Compound, Space group, Functional, Result
Ti6Nb5Pt, Immm, r²SCAN, width of the hyperbolic frequency range 0.00 eV; interband ε_2 averaged over 800–2500 nm 53
RbPbInCl6, P-31c, HSE, theoretical E_g 4.70 eV
NiRuRh, Imm2, r²SCAN, Ni-site V_zz -1.90 ×10²¹ V/m²; quadrupole asymmetry parameter for nickel 0.73; modulus of the nickel nuclear quadrupole coupling e²Qq/h 7.46 MHz; highest nuclear quadrupole resonance frequency of nickel 4.05 MHz; Ru-site V_zz -1.84 ×10²¹ V/m²; quadrupole asymmetry parameter for ruthenium 0.98
Ca8PtAg2, C2/m, r²SCAN, electron occupation of the 5d subshell per platinum atom 9.5; centroid of the occupied Pt 5d PDOS (E_F = 0) -2.99 eV; electron occupation of the 4d subshell per silver atom 9.9; centroid of the occupied Ag 4d PDOS (E_F = 0) -4.95 eV